At the r²SCAN level, CuGe12Si16P3 (P1) shows a bulk over shear modulus of 1.39, a longitudinal sound speed of 6.74 km/s, a transverse sound speed of 4.08 km/s, a mean sound speed of 4.51 km/s, a Debye temperature of 489 K and a minimum lattice thermal conductivity of 1.1 W/(m K). At the r2SCAN+U+rVV10 level, Sr₃VBr₈ (#21) shows a nearest neighbours (V–Br) of 2.66 Å and a nearest neighbours (Sr–Br) of 2.98 Å. At the HSE level, CuZnSnO₄ (#74) shows a sizes of the largest moments within atomic spheres (Cu) of 0.75 μB and a sizes of the largest moments within atomic spheres (O) of 0.12 μB. According to r²SCAN, TaRh₂Pt₆ (#136) has a resistivity times mean free path along worst axis of 10.2 ×10⁻¹⁶ Ω m². At the r²SCAN level, La₆Zn₅In (#65) (remark: metallic, and in good metals electrons carry most of the heat) shows a bulk over shear modulus of 2.11, a longitudinal sound speed of 3.47 km/s, a transverse sound speed of 1.87 km/s, a mean sound speed of 2.09 km/s, a Debye temperature of 206 K and a minimum lattice thermal conductivity of 0.44 W/(m K). According to r2SCAN+rVV10, BaSn₂I₆ (#166) has a formation energy of -1.0 eV per atom. According to r²SCAN, ZrIr6Al5 (Cmmm) has an elastic constant (C44) of 114 GPa, an elastic constant (C55) of 118 GPa and an elastic constant (C66) of 167 GPa. At the r2SCAN+rVV10 level, C₂₄H₂₄MnN₆O₁₀ (#2) shows a calculated band gap of 1.6 eV.